With MACE-MPA-0+D3(BJ) (machine-learned potential), we obtain for YNa2SbTe4 [P2/m] a volume of 30 A^3/atom. With PBEsol, we obtain for LiHg2AlSe4 [I-4] (+3% biaxial strain in the (110) plane, other dimensions held) a total energy per atom referenced to zero strain of 13.64 meV/atom and a mean in-plane stress σ_∥ (positive = tensile) of 2.679 GPa. Calculations on SnHf2S3Se3 [P3m1] (+1.5% (0001) biaxial strain) with r²SCAN+D3(BJ) yield a frequency of the lowest Γ-point optical mode (negative values denote imaginary frequencies) of 18.07 1/cm. With LDA, we obtain for Pb4MgS5 [R3m] a CBM effective mass of 0.84 mₑ. With WC, we obtain for CdLiCsSe2 [I-4m2] a harmonic mean of the directional hole effective masses of 0.480 mₑ. With LDA, we obtain for AlCu2Mo3 [P4/mmm] a volume of 14 A^3/atom. Calculations on WBaF6 [R-3m] with r2SCAN (remark: doubtful: the gap is so narrow that the bands may be inverted) yield a harmonic mean of the directional hole effective masses of 2.417 mₑ. Calculations on Cd2ZnBeSeTe3 [Amm2] with PBEsol yield a harmonic mean of the directional hole effective masses of 0.192 mₑ, a Voigt–Reuss–Hill shear modulus of 20.84 GPa, an E_VRH of 54.92 GPa, a Γ-point frequency of the computational cell's topmost phonon branch of 448.8 1/cm, an energy relative to the composition-weighted average of Be2Cd2SeTe3 and Zn2Cd2SeTe3 in their Amm2 forms of -7.562 meV/atom and a Hill-averaged Poisson ratio of 0.318. Calculations on copper aluminum disulfide [P-4m2] with r2SCAN yield a one-third of the trace of the high-frequency dielectric tensor of 5.945 and a direction-averaged n(0) of 2.438. Experiment gives CuAlS2 (chalcopyrite, I-42d) a refractive index of 2.4. Calculations on Ga4InAs5 [I-4m2] with PET-OMat-S (machine-learned potential) yield a Voigt–Reuss–Hill shear modulus of 33.04 GPa, an E_VRH of 82.79 GPa, an elastic stiffness constant C11 of 105.2 GPa, an elastic stiffness constant C12 of 20.60 GPa, an elastic stiffness constant C13 of 41.01 GPa and an elastic stiffness constant C33 of 86.57 GPa. With optB86b-vdW, we obtain for FeCuSb [P4/nmm] (remark: doubtful: it includes the strain energy of another functional's geometry) a formation enthalpy of 0.0 eV/atom. With LDA, we obtain for LaAu2Si2 [Fmmm] an average DOS within approximately ±0.4 eV of the Fermi level of 0.279 states/eV per atom.